First-principles data

[r2SCAN+D3(BJ)] TiRe₂S₄Se₂ (#156), P = 1 GPa: calculated band gap = 0.00 eV
[PBEsol+DMFT] cubic perovskite BaVO₃: largest lasting moment of a d shell in the paramagnet = 0.470 μB, largest instantaneous moment of a d shell = 1.596 μB, mass enhancement of the quasiparticles = 1.700